First-principles data

tetragonal potassium bifluoride (I4/mcm), -2.4% biaxial strain parallel to (110) by PET-OMAD-S (machine-learned potential) => ΔE vs. the undeformed cell 2.993 meV per atom, avg. in-plane stress (+ = tension) -1.556 GPa